DFT results

* NaYZnWO₆ in P2₁: r²SCAN enthalpy of formation -2.62 eV/atom
* Cr3Si-type Mo₃Os: r²SCAN enthalpy of formation 0.01 eV/atom
* NaCd₄As₃ in R3̄m: r²SCAN enthalpy of formation -0.31 eV/atom
* LiMoS2 in P-1: r2SCAN+rVV10 enthalpy of formation -1.15 eV/atom
* CaHgO₂ in R3̄m: r²SCAN enthalpy of formation -1.92 eV/atom
* InSbTe₃ in R3m: rev-vdW-DF2 enthalpy of formation -0.18 eV/atom
* Cu₂TaPdTe₄ in P4̄2m: r2SCAN+rVV10 enthalpy of formation -0.28 eV/atom
* CaHf₂Ir₃ in P3̄m1: r²SCAN enthalpy of formation -0.78 eV/atom
* Ag₂Ti₄O₉ in C2/m: r²SCAN enthalpy of formation -2.67 eV/atom
* Y₂OBr₂ in R3̄m: vdW-DF3-opt2 enthalpy of formation -2.25 eV/atom
* ScNb2Al4 in I4/mmm: r²SCAN enthalpy of formation -0.44 eV/atom
* colinowensite (BaCuSi₂O₆): r²SCAN enthalpy of formation -2.69 eV/atom
* Ba2ZnGe2S7 in P-421m: r2SCAN+rVV10 enthalpy of formation -1.26 eV/atom
* LiMg6NiO8 in I4/mmm: r2SCAN+U enthalpy of formation -2.66 eV/atom
* cubic ReO3 in Pm-3m, no spin: r²SCAN enthalpy of formation -1.76 eV/atom; vs experiment: ReO3 (Pm-3m): formation enthalpy -611.3 kJ/mol (298 K)
* BaGeTeO₆ in P312: HSE enthalpy of formation -1.83 eV/atom
* Hf₂N in P4₂/mnm: r2SCAN+rVV10 enthalpy of formation -1.41 eV/atom
* A7 Sb: r²SCAN enthalpy of formation 0.00 eV/atom; vs experiment: Sb (amorphous, IV, explosive): formation enthalpy 2.54 kcal/mol (298 K, relative to crystalline Sb III)
* CuRu2O6 in P321: r²SCAN enthalpy of formation -0.98 eV/atom
* NaGaGeS₄ in P2₁/c: r2SCAN+rVV10 enthalpy of formation -0.81 eV/atom
* CuZr₄Se₄S₄ in F4̄3m: r²SCAN enthalpy of formation -1.55 eV/atom
* PbSb2O6-type MnSb₂O₆: r2SCAN+U enthalpy of formation -1.76 eV/atom
* YAgSn in P6₃mc: r2SCAN+rVV10 enthalpy of formation -0.69 eV/atom
* alpha-B₂O₃: r²SCAN enthalpy of formation -2.54 eV/atom; vs experiment: formation enthalpy -2.6383 eV/atom (α (hexagonal), single crystal)
* CdIn4P4S in R3m: HSE enthalpy of formation -0.41 eV/atom
* Co₁₃Au₂ in P1̄: r²SCAN enthalpy of formation 0.11 eV/atom
* Ni₃RuGe₄ in Pm: r²SCAN enthalpy of formation -0.27 eV/atom
* ErMnNi4 in F-43m: r²SCAN enthalpy of formation -0.37 eV/atom
* Lu₈PdGe₃O₂₀ in P1: r²SCAN enthalpy of formation -2.93 eV/atom
* MgNb₁₈Ga₁₁ in C2: r²SCAN enthalpy of formation -0.36 eV/atom
* NiRhAs₆ in C2/m: r2SCAN+rVV10 enthalpy of formation -0.33 eV/atom
* Ba3Pd4Bi4 in Immm: r2SCAN+rVV10 enthalpy of formation -0.77 eV/atom